formula; space group; case; functional; calculated min. direct gap [eV]; experimental value
AlInP2; P-4m2; 0.5 GPa; DD-r2SCANH; 2.332; Al0.5In0.5P (alloy, F-43m): smallest direct gap = 2.61 eV (film, 6e+17 carriers per cm³, p-type cladding layer in laser structure, photoreflectance)
ramsdellite TiO2; Pnma; -; DD-PBE0; 4.307; TiO2 (anatase, I41/amd): smallest direct gap = 3.5 eV